DFT results

rev-vdW-DF2//r2SCAN+rVV10 run on amorphous Si₂N₂O (1.7 NH₂/nm², 3.4 OH/nm², 3.4 NH/nm²), inhibitor layer of butanethiol (bound by BuSH + NH2* → C4H9S* + NH3), slab cell with a surface area of 1.18 nm² (remark: r2SCAN+rVV10 missed its lab check on layers' densities and losses; one patch of a glass that a learned potential made; the slab has a lower form; this layer may not form) finished: mean reaction energy of the molecules added between 0 and 0.8 per nm² = -0.35 eV